According to r²SCAN, the (100) surface of ordered Mg0.2Hg0.6Zn0.2Te [Imm2] (slab thickness = 9.1 Å) has an IP of 5.31 eV.
At the GGA-PBE level, the (010) surface of ordered PbSe0.5Te0.5 [Pmc21] (slab thickness = 15.0 Å) shows an IP of 3.54 eV.